Calculated properties

formula  symmetry  case  theory  remark  result
Hf2AlN MAX phase  P63/mmc  interstitial Fe  DFT-r2SCAN  -  volume that one added Fe atom takes up 7.7 Å³; change of the cell's net moment with one Fe atom added 2.12 μB
orthorhombic MnFe<sub>14</sub>Si  Cmmm, No. 65  native iron interstitial  DFT-r2SCAN  with one Mn atom pushed out of its site  volume that one added Fe atom takes up 18.6 Å³
thortveitite-type Sc2Ge2O7  C2/m  interstitial Fe  DFT-r2SCAN  -  volume that one added Fe atom takes up 8.5 Å³; change of the cell's net moment with one Fe atom added 4 μB
cubic Fe<sub>9</sub>Co<sub>7</sub>  Pm-3m, No. 221  native iron interstitial  DFT-r2SCAN  -  volume that one added Fe atom takes up 20.1 Å³; change of the cell's net moment with one Fe atom added 0.91 μB
monoclinic SrGa<sub>4</sub>O<sub>7</sub>  C2/c, No. 15  iron interstitial defect  DFT-r2SCAN  -  volume that one added Fe atom takes up 12.0 Å³; change of the cell's net moment with one Fe atom added 3.08 μB
rhombohedral InGaO<sub>2</sub>  R-3m, No. 166  iron interstitial defect  DFT-r2SCAN  -  volume that one added Fe atom takes up 23.3 Å³; change of the cell's net moment with one Fe atom added 3.32 μB
rhombohedral InAlO<sub>2</sub>  R-3m, No. 166  iron interstitial defect  DFT-r2SCAN  -  volume that one added Fe atom takes up 24.5 Å³; change of the cell's net moment with one Fe atom added 2.99 μB
tetragonal ZnBeGe<sub>2</sub>N<sub>4</sub>  I-4, No. 82  iron interstitial defect  DFT-r2SCAN  -  volume that one added Fe atom takes up 18.0 Å³; change of the cell's net moment with one Fe atom added 2 μB
ε-FeSi-type NiSi  -  iron interstitial defect  DFT-r2SCAN  -  volume that one added Fe atom takes up 48.2 Å³; change of the cell's net moment with one Fe atom added 1.32 μB
Cd4SeS3  Pmn21  interstitial Fe  r2SCAN+rVV10  -  volume that one added Fe atom takes up 16.0 Å³; change of the cell's net moment with one Fe atom added 3.24 μB
hexagonal Ti<sub>4</sub>AlC<sub>3</sub>  P6<sub>3</sub>/mmc, No. 194  iron interstitial defect  DFT-r2SCAN  -  volume that one added Fe atom takes up 7.3 Å³; change of the cell's net moment with one Fe atom added 2.11 μB